DFT results

CuMoO<sub>4</sub> (space group P-1, no. 2) | r2SCAN+U | Neel temperature 20 K | mean field temperature 36 K | Curie Weiss temperature -26 K | magnon bandwidth 20 meV | fastest magnon speed 9.2 km/s | slowest magnon speed 2.9 km/s
RbLiSeCl<sub>6</sub> (space group P312, no. 149) | r2SCAN+rVV10 | field gradient Vzz (Rb) -3.49 ×10²¹ V/m² | field gradient's asymmetry (Rb) 0.00 | quadrupole coupling size (Rb) 11.3 MHz | highest NQR line (Rb) 5.63 MHz | field gradient Vzz (Li) 0.013 ×10²¹ V/m² | field gradient's asymmetry (Li) 0.00
Ca2AuSn (space group Amm2) | r2SCAN | interband ε2 (0.5 eV) 27 | interband ε2 (0.75 eV) 15 | interband ε2 (1 eV) 13 | interband ε2 (1.25 eV) 17 | interband ε2 (1.5 eV) 17 | interband ε2 (2 eV) 15
Rh<sub>3</sub>In<sub>2</sub>Ga (space group Cmmm, no. 65) | r2SCAN | volume 16 Å³/atom
YRhAg (space group P6<sub>3</sub>/mmc, no. 194) | r2SCAN | unscreened plasma energy of free electrons 4.72 eV | least unscreened plasma energy over polarisations 4.37 eV | lowest plasmon 11.40 eV | sunlight absorbed by an opaque piece 41 % | daylight through a 10 nm film 20 % | width of hyperbolic range 0.00 eV
Sc<sub>12</sub>AgAl<sub>3</sub> (space group P4/mmm, no. 123) | r2SCAN | formation energy -0.2 eV/atom
K2BaSn2S4 (space group C2/m) | r2SCAN+rVV10 | formation energy -1.2 eV/atom
alpha-C2SH (Ca<sub>2</sub>SiO<sub>3</sub>(OH)<sub>2</sub>) | r2SCAN | nearest neighbours (H–O) 0.97 Å | nearest neighbours (Si–O) 1.61 Å | nearest neighbours (Ca–O) 2.26 Å
MgV<sub>2</sub>I<sub>6</sub> (space group C2/m, no. 12) | r2SCAN+U+rVV10 | field gradient Vzz (Mg) -0.043 ×10²¹ V/m² | field gradient's asymmetry (Mg) 0.44 | quadrupole coupling size (Mg) 0.207 MHz | highest NQR line (Mg) 0.060 MHz | field gradient Vzz (V) 0.28 ×10²¹ V/m² | field gradient's asymmetry (V) 0.08
Ti2ZnC (space group P63/mmc) | r2SCAN | unscreened plasma energy of free electrons 4.21 eV | least unscreened plasma energy over polarisations 2.12 eV | lowest plasmon 13.58 eV | sunlight absorbed by an opaque piece 47 % | daylight through a 10 nm film 38 % | width of hyperbolic range 0.00 eV
Cs<sub>8</sub>AuCl<sub>3</sub> (space group C2/m, no. 12) | r2SCAN+rVV10 | mean Bader charge (Cs) 0.56 e | mean Bader charge (Au) -1.00 e | mean Bader charge (Cl) -0.89 e
LaSe<sub>2</sub> (space group I4/mmm, no. 139) | r2SCAN+rVV10 | states at the Fermi level 0.15 per eV per atom
Ba<sub>2</sub>CaCuNi<sub>2</sub>F<sub>14</sub> (space group Cc, no. 9) | r2SCAN+U shifted to the HSE06 gap | refractive index at long wavelengths 1.95 | electronic permittivity 3.79 | refractive index at 589 nm 1.54 | birefringence at long wavelengths 0.349 | birefringence at 589 nm 0.407 | onset of direct absorption at 1 per μm 1.31 eV
Tl2PbPuS4 (space group P2/m) | HSE06 | theoretical least direct gap 0.55 eV
ScMg3Cu8 (space group P3m1) | r2SCAN | absorption of a small sphere in water (400 to 700 nm) 20 μm²/μm³ | absorption of a small sphere in water (700 to 1350 nm) 3.2 μm²/μm³
Na2NiFeF7 (space group Imma) | r2SCAN+U | electron mass (along b) 49 m_e
MgGa<sub>2</sub>Al<sub>3</sub> (space group C2/m, no. 12) | r2SCAN | states at the Fermi level per eV per atom of its element (Ga 4s) 0.10 | states at the Fermi level per eV per atom of its element (Ga 4p) 0.32 | states at the Fermi level per eV per atom of its element (Al 3p) 0.25
Hf<sub>4</sub>C<sub>2</sub>O (space group C2/m, no. 12) | r2SCAN | mean Bader basin volume (Hf) 15.0 Å³ | mean Bader basin volume (C) 13.1 Å³ | mean Bader basin volume (O) 10.9 Å³
Ca4Zn3Ge (space group R-3m) | r2SCAN | bulk modulus 40 GPa
NbVO<sub>4</sub> (space group P2<sub>1</sub>/c, no. 14) | r2SCAN+U shifted to the HSE06 gap | refractive index at 589 nm (along b) 2.63 | refractive index at 589 nm (at 42° from a) 2.64 | refractive index at 589 nm (at 17° from c) 2.80
Cs<sub>2</sub>RbRhCl<sub>6</sub> (space group Fm-3m, no. 225) | r2SCAN+rVV10 | distance to the next valence band 0.00 eV
C<sub>14</sub>H<sub>8</sub>S<sub>4</sub> (space group P-1, no. 2) | r2SCAN+rVV10 | electron mass (at 3° from [01−1]) 1.9 m_e | electron mass (at 9° from [011]) 9.6 m_e | electron mass (at 8° from the normal to the bc plane) 24 m_e
Mg14ZrBi (space group P-6m2) | r2SCAN | mean Bader basin volume (Mg) 17.0 Å³ | mean Bader basin volume (Zr) 74.9 Å³ | mean Bader basin volume (Bi) 52.1 Å³
TiNiPd2Pt2 (space group Pmc21) | r2SCAN | states at the Fermi level 0.55 per eV per atom